First-principles data

With r²SCAN, we obtain for one Au atom dissolved in the fluorosilicate dielectric (SiOF) with 7% F (charge state +3, ground-state site in each structural model, averaged over models) (remark: this method missed its lab check; the glass is a bond-switching model; charge or spin leaves the guest in some cells; an electronic state is unsure) a nearest-neighbour distance from Au of 2.04 Å. Calculations on SiF3 on Si-terminated tetragonal WSi2(112) with 9.6 preadsorbed F atoms per nm² (1.24 nm² surface supercell) with rev-vdW-DF2 (remark: the surface itself rearranges; the layer rearranges into a higher form than its reference, and a lower one may exist; an adsorbed state may be short-lived; may include a further rebuilding of the surface) yield a Bader net charge Q_ads of -0.03 e, a work function shift upon adsorption of 0.20 eV and a highest-frequency harmonic mode of the adsorbate of 935 cm-1. With HSE, we obtain for C_O-Sn_Hf in monoclinic HfO2 (P2_1/c, #14) (O site with 3 Hf ligands, mean bond length 2.08 Å, net spin moment 0 μB when the charge is +2 and 1 μB when it is +1, metastable geometry at charge +2) (remark: a lower electronic state was found; one charge is never the lowest (negative U); such barriers missed their lab check, and real ones can be far lower) a ΔEb for electron capture, q = +2 (classical, from potential energy curves along the configuration coordinate) of 0.88 eV and a Marcus-theory energy barrier to electron capture, initial charge +2 of 0.85 eV. Calculations on one triplet O2 molecule in non-crystalline GeO2 (lowest-energy interstitial site of one cell, centre 2.76 Å from the nearest pristine host atom, shortest nonbonded contact O···O 2.87 Å) with r²SCAN+rVV10 (remark: not checked against measurements; a learned potential made the glass; the search can miss sites where the gas takes an electron or reacts) yield a ΔE_sol (free gas → dissolved state, negative if exothermic) of -0.30 eV and a zero-point energy correction to the solution energy of 0.03 eV.